Simulation summary

compound, system, theory, remark, result
"Cu (111), bare", "reaction AlEt3 → C6H14Al* + H* (by C-H scission; AlEt3 = triethylaluminium) at a full inhibitor layer of butanethiol (bound by BuSH → C4H9S* + ½ H2; 6.1 per nm²), 1.48 nm² cell, gas at 10 Pa", transition-state theory on rev-vdW-DF2//r2SCAN+rVV10, "not checked against measurements; a surface atom is drawn up, over an unknown barrier; from a constrained structure, not a true saddle; with estimated vibrations", log10[k(250 °C)/s⁻¹] for the adsorbed precursor state reacting -15.1
"W (110), bare", "reaction [C4H9S]* + MoF6 → F* + [C4H9S]MoF5* at a full inhibitor layer of butanethiol (bound by BuSH → C4H9S* + ½ H2; 6.1 per nm²), 1.48 nm² cell, gas at 10 Pa", transition-state theory on optB88-vdW//r2SCAN+rVV10, "not checked against measurements; each molecule is taken to wait as the bound ion; from a constrained structure, not a true saddle; the adsorbed precursor is ionized, so this holds only at about one per cell; the top may be a constrained point on the way into the layer; with estimated vibrations", log10[k(400 °C)/s⁻¹] for the adsorbed precursor state reacting -7.2
OH-terminated amorphous SiO2 (4.1 OH nm⁻²), "reaction O-H* + Ru(tmm)(CO)3 → O-Ru(CO)3(tmm·H)* (Ru(tmm)(CO)3 = tricarbonyl(trimethylenemethane)ruthenium) at a full inhibitor layer of phenylphosphonic acid (bound by PhPO3H2 + OH* → PC6H6O3* + H2O; 3.4 per nm²), less one molecule per cell,, 1.45 nm² cell, gas at 10 Pa", transition-state theory on ωB97M-V//r2SCAN+rVV10, not checked against measurements; one patch of a glass that a learned potential made; the slab has a lower form; with estimated vibrations, log10[k(250 °C)/s⁻¹] for the adsorbed precursor state reacting -2.3
OH-terminated amorphous HfO2 (6.7 OH nm⁻²), "reaction O-H* + HfCpCl3 → O-Hf(C5H5)Cl2* + HCl (HfCpCl3 = trichloro(cyclopentadienyl)hafnium) at a full inhibitor layer of aniline (bound by aniline + OH* → C6H6N* + H2O; 4.2 per nm²), 1.19 nm² cell, gas at 10 Pa", transition-state theory on ωB97M-V//r2SCAN+rVV10, "not checked against measurements; a higher saddle may lie on the way; from a constrained structure, not a true saddle; one patch of a glass that a learned potential made; the products lie above the transition state; with estimated vibrations", log10[k(250 °C)/s⁻¹] for the adsorbed precursor state reacting -10.9
bare TiN(100), "reaction RuO4 → RuO3* + O* at a full inhibitor layer of 1,2,4-triazole (bound by triazole → C2H2N3* + ½ H2; 5.6 per nm²), 1.78 nm² cell, gas at 10 Pa", transition-state theory on rev-vdW-DF2//r2SCAN+rVV10, "not checked against measurements; from a constrained structure, not a true saddle; the top may be a constrained point on the way into the layer; with estimated vibrations", log10[k(250 °C)/s⁻¹] for the adsorbed precursor state reacting -4.6; log10 of the rate constant of the reverse reaction in s⁻¹ at 250 °C -6.7; log10 of the reactive uptake coefficient at 250 °C -17.3
H/Si(110) (1 H on each first-layer Si), "reaction RuCp2 → Ru(C5H5)* + C5H5* (opening one of the surface's Si-Si bonds; RuCp2 = bis(cyclopentadienyl)ruthenium), 1.25 nm² cell, gas at 10 Pa", transition-state theory on optB88-vdW//r2SCAN+rVV10, "r2SCAN+rVV10 missed its lab check on sticking probabilities; from a constrained structure, not a true saddle; with estimated vibrations", log10[k(250 °C)/s⁻¹] for the adsorbed precursor state reacting -17.0
amorphous Al2O3 with 7.2 OH per nm², "reaction SiMe2Cl2 → SiMe2Cl* + Cl* (with one of the surface's OH pulled off it and onto the Si in the product's settled form, so that the unit has no bond to the surface; SiMe2Cl2 = dichlorodimethylsilane), 1.11 nm² cell, gas at 10 Pa", transition-state theory on ωB97M-V//r2SCAN+rVV10, r2SCAN+rVV10 missed its lab check on sticking probabilities; a lower path may exist; one patch of a glass that a learned potential made; the slab has a lower form; with estimated vibrations, log10[k(250 °C)/s⁻¹] for the adsorbed precursor state reacting 1.2
"bare cubic TaN(100), distorted", "reaction hexyne → C6H10* (in which its C bonds to the surface's N; hexyne = 3-hexyne), 1.54 nm² cell, gas at 10 Pa", transition-state theory on optB88-vdW//r2SCAN+rVV10, r2SCAN+rVV10 missed its lab check on sticking probabilities; a structure isn't fully relaxed; its electronic state is in doubt; the ideal slab's distortion is peculiar to this cell; with estimated vibrations, log10[k(250 °C)/s⁻¹] for the adsorbed precursor state reacting -1.3
"Ru (0001), bare", "reaction [C5H14NSi]* + HfCp(NMe2)3 → NMe2* + [C5H14NSi]Hf(C5H5)(NMe2)2* (HfCp(NMe2)3 = (cyclopentadienyl)tris(dimethylamido)hafnium) at a full inhibitor layer of (dimethylamino)trimethylsilane (bound by SiMe3(NMe2) → SiC5H14N* + ½ H2; 1.9 per nm²), 1.57 nm² cell, gas at 10 Pa", transition-state theory on rev-vdW-DF2//r2SCAN+rVV10, "not checked against measurements; from a constrained structure, not a true saddle; with estimated vibrations", log10[k(250 °C)/s⁻¹] for the adsorbed precursor state reacting -22.2